At the r2SCAN+rVV10 level, Mg_1 on Mo(110) shows a nearest-neighbor Mo distance at the lowest-energy site of 2.78 Å, an adatom z coordinate at its ground-state site, with the clean surface's topmost atom at z = 0 of 2.25 Å, a net Bader charge at the lowest-energy adsorption site of 1.07 e and an absolute Hirshfeld spin moment of the adatom at its most stable site of 0.00 μB.